Calculated properties

r²SCAN predicts that a neutral vacant platinum site (VPt) (site 2 of 5) in Mg3Pt12Ag (P4/mmm) (32-atom cell, μ_i = μ_i(pure element)) has a formation energy of 1.22 eV.
r²SCAN gives the (010) surface of In5NP3As (Cm) (4.0 Å film) a nearest-neighbor distance averaged over all atoms of 2.338 angstrom, an extent of the slab's atomic coordinates along the surface normal of 3.341 angstrom and a closest atom–atom distance of 2.062 angstrom.
HSE06 gives the (001) surface plane of CrAl12 (Im-3) (t_film = 7.5 Å) an electron work function of 4.07 eV.
PBEsol gives substitutional aluminum on the arsenic site (AlAs) in CeNiAs (P-6m2) (sublattice concentration 1/8) a substitutional energy of 2.19 eV.
r²SCAN gives substitutional copper on the indium site (CuIn) (4-fold site) in Pt3In7 (Im-3m) (sublattice concentration 1/28) a density of states N(E) averaged over approximately E_F ± 0.4 eV of 0.270 states/eV per atom.
HSE06 gives the (001) surface of VSiO3 (C2/c) (5.0 Å film) (remark: not the ground state) a calculated E_g of 1.84 eV.
HSE06 gives a neutral Ca-on-Pt antisite (site 2 of 3) in Ca2MnPt4Ga3 (P-4m2) (30-atom cell) a density of states N(E) averaged over approximately E_F ± 0.4 eV of 0.349 states/eV per atom, a spin polarization near E_F of -3.75 %, a net magnetic moment of the simulation cell (spin only) of 13.69 μ_B and a maximum site-projected spin moment of 4.317 μ_B.
BEEF-vdW predicts that Hf3ZrIn4N8 (I4mm) (remark: doubtful: it includes the strain energy of another functional's geometry) has an energy relative to the composition-weighted average of HfInN2 and ZrInN2 in their P4/nmm forms of -1.014 meV/atom.
r²SCAN gives a neutral Ir vacancy in CrIr3 (P63/mmc) (24-atom cell) a density of states N(E) averaged over approximately E_F ± 0.4 eV of 0.791 states/eV per atom, a spin polarization near E_F of 26.50 %, a net magnetic moment of the simulation cell (spin only) of 8.017 μ_B and a maximum site-projected spin moment of 2.473 μ_B.
vdW-DF3-opt1 predicts that the (110) surface of RhPdZnGa (F-43m) (12.7 Å film) (remark: doubtful: it includes the strain energy of another functional's geometry) has an E_surf of 1.46 J/m2.
PET-OMAD-S (machine-learned potential) gives YCuHf2N4 (Cmcm) a formation energy per atom of -1.51 eV per atom.
SevenNet-l3i5 (machine-learned potential) predicts that Hf2TiGe2 (P4/mbm) has a formation energy per atom of -0.71 eV per atom.
r²SCAN gives a neutral vacant aluminum site (VAl) in Pd3Al (P4/mbm) (calculated in a cell of 32 atoms) a density of states N(E) averaged over approximately E_F ± 0.4 eV of 0.659 states/eV per atom.
HSE06 gives an atomically thin sheet of CdMn2Br6 (P-31m) (1 layer thick) a calculated E_g of 4.25 eV.
r²SCAN predicts that a neutral vacant phosphorus site (VP) in BaPtP2 (P2/m) (32-atom cell, μ_i = μ_i(pure element)) has a formation energy of 2.17 eV.
r²SCAN+SOC predicts that the (11-20) surface of Hf2ZrC2N (P3m1) (8.1 Å film) has a density of states N(E) averaged over approximately E_F ± 0.2 eV of 0.224 states/eV per atom.
r²SCAN predicts that Si substituting for Al in Hf2Al (I4/mcm) (25% Si) has a length of lattice vector a of 6.734 angstrom, a c-axis lattice parameter of 5.237 angstrom, a doped-site bond distance d_avg, averaged over the 10 nearest neighbours of 2.796 angstrom and a volumetric strain based on volume per atom of -2.148 %.
r²SCAN gives the (110) surface of TiAuAl (I4mm) (8.3 Å film) an electron work function of 4.38 eV.
PBEsol+D3 predicts that Cs2PbGe2Te4 (C2/m) has a calculated E_g of 0.53 eV.
r²SCAN+rVV10 predicts that a neutral Si vacancy (site 13 of 14) in SnGeSi14 (Cm) (48-atom cell, from the pure elements) (remark: doubtful: it includes the strain energy of another functional's geometry) has a formation energy of 3.63 eV.
HSE12s gives a neutral Co vacancy in FeCo3Ni3 (P63/m) (28-atom cell) (remark: doubtful: the cells may be in different spin or electronic states, so their differences needn't come from the stated change) a density of states N(E) averaged over approximately E_F ± 0.4 eV of 0.234 states/eV per atom, a spin polarization near E_F of -10.25 %, a net magnetic moment of the simulation cell (spin only) of 47.22 μ_B and a maximum site-projected spin moment of 3.490 μ_B.
HSE06 gives the (010) surface plane of LiAg3Ru2O6 (C2/m) (t_film = 8.9 Å) an electron work function of 4.72 eV.
r²SCAN gives substitutional aluminum on the iron site (AlFe) (site 6 of 6) in Fe11Co (P-6m2) (9.09% Al doping) a length of lattice vector a of 2.563 angstrom, a c-axis lattice parameter of 25.76 angstrom and a volumetric strain based on volume per atom of 23.79 %.
LDA predicts that the (11-20) surface of Mg2NiSi (P63/mmc) (6.1 Å film) (remark: doubtful) has a density of states N(E) averaged over approximately E_F ± 0.2 eV of 0.417 states/eV per atom.
r²SCAN predicts that TaMoW2B2 (Cmmm) has a density of states N(E) averaged over approximately E_F ± 0.4 eV of 0.400 states/eV per atom and an energy relative to the composition-weighted average of TaWB and MoWB in their P4/mbm forms of -9.832 meV/atom.
HSE06 gives As substituting for Se in AgIn5S4Se4 (P-42m) (1 in 8) (remark: doubtful: a missing or small moment may come from starting with too little spin, or none) a calculated largest gap near E_F of 0.454 eV, a calculated energy of the lowest unoccupied state relative to the highest occupied state of 0.000 eV, a net magnetic moment of the simulation cell (spin only) of 0.000 μ_B and a maximum site-projected spin moment of 0.000 μ_B.
SevenNet-l3i5 (machine-learned potential) predicts that LaRhSiN (P4/nmm) has an elastic constant C44 of 38.81 GPa, a Poisson's ratio ν_H in the Hill approximation of 0.373, a speed of sound (longitudinal, polycrystalline) of 5.362 km/s, an isotropic aggregate V_S of 2.415 km/s and a Debye temperature (elastic) of 316.1 K.
r²SCAN+SOC gives the (001) surface plane of Pd5Al2 (C2/c) (t_film = 3.6 Å) (remark: doubtful: it includes the strain energy of another functional's geometry) an E_surf of 1.68 J/m2.
r²SCAN gives a neutral titanium antisite on the iridium site (TiIr) in Ti3Ir2Ga3 (P-62m) (24-atom cell, μ_i = μ_i(pure element)) a formation energy of 2.98 eV.
PET-OMat-S (machine-learned potential) predicts that a neutral tin interstitial (Sn_i) in Sn5Ge5Si6 (P3m1) (48-atom cell, μ_i = μ_i(pure element)) has a formation energy of 1.42 eV.
MACE-MPA-0 (machine-learned potential) predicts that HfAuAl (P-62m) has an elastic constant C44 of 71.63 GPa, a Poisson's ratio ν_H in the Hill approximation of 0.346, a speed of sound (longitudinal, polycrystalline) of 4.264 km/s, an isotropic aggregate V_S of 2.067 km/s and a Debye temperature (elastic) of 262.6 K.
HSEsol predicts that Al2TeSe4 (I4/m) (remark: doubtful) has an average electron effective mass of 0.64 m_e.